DFT results

DFT-r2SCAN gives the N_O defect in a-In-Zn-O (In/Zn = 1/3) (at an O site with original bond lengths of 1.95, 1.98 and 2.01 Å (Zn–O) and 2.22 Å (In–O)) (remark: a learned potential made the glass; not checked against measurements, and a related check on crystals missed; one site in one model; the holes would rather be in the valence band) a (+/-) defect level above the top of the valence band of -0.01 eV.
rev-vdW-DF2 gives vanadium on W's site beside a vacancy of Se in free-standing monolayer 2H-WSe<sub>2</sub> (remark: such values missed their lab check) a (-/2-) defect level above the top of the valence band of 2.29 eV, a (-/2-) defect level below the bottom of the conduction band of -0.69 eV and a CTL (-1/-2) w.r.t. vacuum of -3.03 eV.
r2SCAN with HSE06 band edges gives a germanium-for-tantalum substitution (GeTa) in B-O<sub>5</sub>Ta<sub>2</sub> (remark: a charge may not be stable; the host's gap is unsure; the carriers probably lie mostly on the host's atoms; this method missed its lab check) a (0/-) defect level above the top of the valence band of 1.04 eV, a (0/-) defect level below the bottom of the conduction band of 3.70 eV, a (-/3-) defect level above the top of the valence band of 4.41 eV and a (-/3-) defect level below the bottom of the conduction band of 0.33 eV.
r2SCAN+rVV10 with spin–orbit coupling gives Si_Mo defect in a free-standing 2H-MoTe<sub>2</sub> monolayer (remark: such values missed their lab check) a (0/-) defect level above the top of the valence band of 0.59 eV, a (0/-) defect level below the bottom of the conduction band of 0.45 eV, a CTL (0/-1) w.r.t. vacuum of -4.36 eV, a (-/2-) defect level above the top of the valence band of 1.26 eV, a (-/2-) defect level below the bottom of the conduction band of -0.22 eV and a CTL (-1/-2) w.r.t. vacuum of -3.68 eV.
rev-vdW-DF2 predicts that Mg_Ga point defect in suspended monolayer GaSe (remark: such values missed their lab check) has a (+/0) defect level above the top of the valence band of 0.07 eV, a (+/0) defect level below the bottom of the conduction band of 1.79 eV, a CTL (+1/0) w.r.t. vacuum of -5.95 eV, a (0/-) defect level above the top of the valence band of 0.75 eV, a (0/-) defect level below the bottom of the conduction band of 1.11 eV and a CTL (0/-1) w.r.t. vacuum of -5.27 eV.
r2SCAN with HSE06 band edges + a polaron self-interaction correction gives a gallium-for-titanium substitution (GaTi) in tetragonal perovskite BaO<sub>3</sub>Ti (remark: the perfect host is probably unstable at 0 K; a charge may not be stable; the host's gap is unsure; the carriers probably lie mostly on the host's atoms; this method missed its lab check) a (0/-) defect level above the top of the valence band of 0.37 eV and a (0/-) defect level below the bottom of the conduction band of 2.94 eV.
DD-RSH-CAM gives interstitial Ta in Dy2O3 (Ia-3) (remark: a lower state may be missing; spin-orbit coupling matters here, and is left out; less sure for a partly filled d or f shell; an unsure finite-size correction; a charge may not be stable; the host's gap may be too wide; this method missed its lab check) a (5+/4+) defect level above the top of the valence band of 3.66 eV and a (5+/4+) defect level below the bottom of the conduction band of 3.07 eV.
G0W0@r2SCAN + r2SCAN relaxation energies gives Bi on Y's site in cubic Y2O3 (Ia-3) (on the 8a site with 6 O neighbours at a mean 2.28 Å) (remark: spin-orbit coupling matters here, and is left out; the host's gap may be too narrow; not converged with the cell's size; not checked against measurements) a (2+/0) defect level above the top of the valence band of 1.89 eV and a (0/2-) defect level above the top of the valence band of 5.01 eV.
DD-RSH-CAM gives fluorine at an interstitial site (F<sub>i</sub>) in anatase O<sub>2</sub>Ti (remark: a lower state may be missing; the carriers may be the host's own; a charge may not be stable; the guest may have taken a host atom's site; this method missed its lab check) a (3+/2+) defect level above the top of the valence band of 1.24 eV and a (3+/2+) defect level below the bottom of the conduction band of 3.42 eV.
r2SCAN+rVV10 with HSE06 band edges gives molybdenum at an interstitial site (Mo<sub>i</sub>) in AlSb (F-43m) (remark: a lower state may be missing; spin-orbit coupling matters here, and is left out; less sure for a partly filled d or f shell; a charge may not be stable) a (2+/+) defect level above the top of the valence band of 0.16 eV and a (2+/+) defect level below the bottom of the conduction band of 1.60 eV.
DD-RSH-CAM predicts that an iron-for-yttrium substitution (FeY) in Al<sub>3</sub>N<sub>4</sub>Y (Cm) (ordered phase of the alloy) (remark: less sure for a partly filled d or f shell; a charge may not be stable; the carriers may be the host's own; this method missed its lab check) has a (3+/+) defect level above the top of the valence band of 0.06 eV and a (3+/+) defect level below the bottom of the conduction band of 4.21 eV.
DFT-HSE06 gives Pd on Al's site in α-Al2O3 (R-3c) (remark: less sure for a partly filled d or f shell; the host's gap may be too narrow) a (2-/3-) defect level above the top of the valence band of 6.66 eV and a (2-/3-) defect level below the bottom of the conduction band of 1.45 eV.
r2SCAN+rVV10 with spin–orbit coupling gives an adatom of Se on free-standing monolayer 2H-MoS2 (remark: such values missed their lab check) a (+/0) defect level above the top of the valence band of -0.29 eV, a (+/0) defect level below the bottom of the conduction band of 2.02 eV and a CTL (+1/0) w.r.t. vacuum of -6.41 eV.
DD-RSH-CAM predicts that a sulfur-for-oxygen substitution (SO) in HfO<sub>4</sub>Zr (P-1) (chemically ordered alloy, 2i lattice site, neighbour shell of 1 Hf, 2 Zr and 1 O with mean radius 2.20 Å) (remark: an unsure finite-size correction) has a (6+/4+) defect level above the top of the valence band of 2.00 eV and a (6+/4+) defect level below the bottom of the conduction band of 4.52 eV.
DD-r2SCAN predicts that Br on O's site in bixbyite In2O3 (Ia-3) (in its lowest form at each charge) (remark: not checked against measurements) has a (2+/+) defect level above the top of the valence band of 0.82 eV, a linear pressure coefficient of ε(+2/+1) − E<sub>VBM</sub> of -10 meV/GPa and a pressure coefficient of the depth of the (+2/+1) charge transition level below the conduction band edge of 45 meV/GPa.
DFT-HSE06 gives the silicon–vacancy pair (VC–SiC) in cubic diamond (C) (lowest-energy structure taken separately for each charge) a (0/-) defect level above the top of the valence band of 1.43 eV, a linear pressure coefficient of ε(0/-1) − E<sub>VBM</sub> of -1 meV/GPa and a pressure coefficient of the depth of the (0/-1) charge transition level below the conduction band edge of 6 meV/GPa.
DFT-HSE06 gives Sn on Hf's site in 1T-HfS2 (P-3m1) a (0/-) defect level above the top of the valence band of 1.58 eV and a (0/-) defect level below the bottom of the conduction band of 0.26 eV.
DFT-HSE06 gives a calcium-for-silicon substitution (CaSi) in 4H-CSi (lowest-energy structure taken separately for each charge) (remark: not checked against measurements) a (-/2-) defect level above the top of the valence band of 1.58 eV, a linear pressure coefficient of ε(-1/-2) − E<sub>VBM</sub> of 6 meV/GPa and a pressure coefficient of the depth of the (-1/-2) charge transition level below the conduction band edge of -4 meV/GPa.
DD-r2SCAN predicts that carbon at an interstitial site (C<sub>i</sub>) in monoclinic HfO<sub>2</sub> (P2<sub>1</sub>/c) (μ<sub>tot</sub>(q = +4) = 0 μB, μ<sub>tot</sub>(q = +3) = 1 μB, q = +4 in a metastable atomic configuration) (remark: one charge is never the lowest (negative U)) has a (4+/3+) defect level above the top of the valence band of 2.84 eV and a (4+/3+) defect level below the bottom of the conduction band of 3.74 eV.
r2SCAN+rVV10 with HSE06 band edges predicts that carbon at an interstitial site (C<sub>i</sub>) in orthorhombic GeSe (remark: a lower state may be missing; not converged with the cell's size; a charge may not be stable) has a (+/0) defect level above the top of the valence band of 0.37 eV, a (+/0) defect level below the bottom of the conduction band of 0.99 eV, a (0/-) defect level above the top of the valence band of 0.47 eV and a (0/-) defect level below the bottom of the conduction band of 0.89 eV.
DFT-r2SCAN predicts that Co on Al's site in wurtzite AlN (P63mc) (in its lowest form at each charge) (remark: not checked against measurements) has a (+/0) defect level above the top of the valence band of 0.56 eV, a linear pressure coefficient of ε(+1/0) − E<sub>VBM</sub> of 3 meV/GPa and a pressure coefficient of the depth of the (+1/0) charge transition level below the conduction band edge of 39 meV/GPa.
DFT-r2SCAN gives a Tc-for-Ga substitution in zinc blende gallium(III) phosphide (net spin moment: 1 μB for charge +1, 0 μB for charge 0) (remark: this method missed its lab check) a (+/0) defect level above the top of the valence band of 0.07 eV and a (+/0) defect level below the bottom of the conduction band of 1.78 eV.
HISS gives an arsenic-for-oxygen substitution (AsO) in beta-Ga<sub>2</sub>O<sub>3</sub> (C2/m) (O site, CN = 3 (Ga), d<sub>avg</sub> = 1.91 Å, M = 1 μB (q = 0), 0 μB (q = -1)) (remark: one charge is never the lowest (negative U); this method missed its lab check) a (0/-) defect level above the top of the valence band of 3.61 eV and a (0/-) defect level below the bottom of the conduction band of 1.78 eV.
DD-r2SCAN gives an oxygen–beryllium divacancy (VO–VBe) in α-BeO (lowest-energy structure taken separately for each charge) (remark: not checked against measurements) a (0/-) defect level above the top of the valence band of 6.62 eV, a linear pressure coefficient of ε(0/-1) − E<sub>VBM</sub> of -14 meV/GPa and a pressure coefficient of the depth of the (0/-1) charge transition level below the conduction band edge of 65 meV/GPa.